Calculated properties

Task: estimate the HSE06 + SOC result for a GaAs/GaAs₀.₃₇₅P₀.₆₂₅ heterostructure (substrate: GaAs₀.₃₇₅P₀.₆₂₅(001)).
Answer: conduction band step from GaAs to GaAs₀.₃₇₅P₀.₆₂₅ 0.203 eV, valence band step from GaAs₀.₃₇₅P₀.₆₂₅ to GaAs 0.407 eV, calculated Eg(GaAs) 1.428 eV and calculated Eg(GaAs₀.₃₇₅P₀.₆₂₅) 2.037 eV

Q: What does HSE06 + SOC give for Hg0.3125Cd0.25Mg0.4375S/MgS0.9375Te0.0625 on GaAs(001)?
A: The conduction band step from Hg₀.₃₁₂₅Cd₀.₂₅Mg₀.₄₃₇₅S to MgS₀.₉₃₇₅Te₀.₀₆₂₅ is 1.368 eV, the valence band step from MgS₀.₉₃₇₅Te₀.₀₆₂₅ to Hg₀.₃₁₂₅Cd₀.₂₅Mg₀.₄₃₇₅S is 0.080 eV, the calculated Eg(Hg₀.₃₁₂₅Cd₀.₂₅Mg₀.₄₃₇₅S) is 2.183 eV and the calculated Eg(MgS₀.₉₃₇₅Te₀.₀₆₂₅) is 3.631 eV.

Task: estimate the HSE06 + SOC result for an AlAs₀.₇₅P₀.₂₅/In₀.₀₆₂₅Al₀.₃₁₂₅Ga₀.₆₂₅As heterostructure (substrate: GaAs(001)).
Answer: conduction band step from AlAs₀.₇₅P₀.₂₅ to In₀.₀₆₂₅Al₀.₃₁₂₅Ga₀.₆₂₅As 0.219 eV, valence band step from In₀.₀₆₂₅Al₀.₃₁₂₅Ga₀.₆₂₅As to AlAs₀.₇₅P₀.₂₅ -0.515 eV, calculated Eg(AlAs₀.₇₅P₀.₂₅) 1.941 eV and calculated Eg(In₀.₀₆₂₅Al₀.₃₁₂₅Ga₀.₆₂₅As) 1.645 eV

Q: What does HSE06 + SOC give for an In₀.₁₈₇₅Ga₀.₈₁₂₅Sb/AlAs₀.₂₅Sb₀.₇₅ heterostructure (substrate: GaSb(001))?
A: The conduction band step from In₀.₁₈₇₅Ga₀.₈₁₂₅Sb to AlAs₀.₂₅Sb₀.₇₅ is 0.348 eV, the valence band step from AlAs₀.₂₅Sb₀.₇₅ to In₀.₁₈₇₅Ga₀.₈₁₂₅Sb is 0.608 eV, the calculated Eg(In₀.₁₈₇₅Ga₀.₈₁₂₅Sb) is 0.425 eV and the calculated Eg(AlAs₀.₂₅Sb₀.₇₅) is 1.380 eV.

Task: estimate the HSE06 + SOC result for a Mg₀.₃₁₂₅Cd₀.₁₂₅Zn₀.₅₆₂₅O/ZnO heterostructure (substrate: GaN(0001)).
Answer: conduction band step from Mg₀.₃₁₂₅Cd₀.₁₂₅Zn₀.₅₆₂₅O to ZnO -0.080 eV, calculated Eg(Mg₀.₃₁₂₅Cd₀.₁₂₅Zn₀.₅₆₂₅O) 2.659 eV and calculated Eg(ZnO) 2.459 eV

Task: estimate the a dielectric-dependent hybrid + SOC result for a Sr₀.₅Pb₀.₅SnO₃/Ba₀.₅Pb₀.₅ZrO₃ heterostructure (substrate: LaInO₃(001)) (remark: this method failed a lab check: barrier for electrons).
Answer: conduction band step from Sr₀.₅Pb₀.₅SnO₃ to Ba₀.₅Pb₀.₅ZrO₃ 1.264 eV

Q: What does a dielectric-dependent hybrid + SOC give for a SrZr₀.₅Ti₀.₅O₃/KNb₀.₂₅Sb₀.₇₅O₃ heterostructure (substrate: KNb₀.₂₅Sb₀.₇₅O₃(001)) (remark: this method failed a lab check: barrier for electrons)?
A: The conduction band step from SrZr₀.₅Ti₀.₅O₃ to KNb₀.₂₅Sb₀.₇₅O₃ is -1.826 eV.

Task: estimate the HSE06 + SOC result for an In₀.₆₂₅Al₀.₃₇₅P/In₀.₁₈₇₅Al₀.₁₂₅Ga₀.₆₈₇₅As heterostructure (substrate: AlAs(001)).
Answer: conduction band step from In₀.₆₂₅Al₀.₃₇₅P to In₀.₁₈₇₅Al₀.₁₂₅Ga₀.₆₈₇₅As -0.365 eV, valence band step from In₀.₁₈₇₅Al₀.₁₂₅Ga₀.₆₈₇₅As to In₀.₆₂₅Al₀.₃₇₅P -0.623 eV, calculated Eg(In₀.₆₂₅Al₀.₃₇₅P) 2.208 eV and calculated Eg(In₀.₁₈₇₅Al₀.₁₂₅Ga₀.₆₈₇₅As) 1.219 eV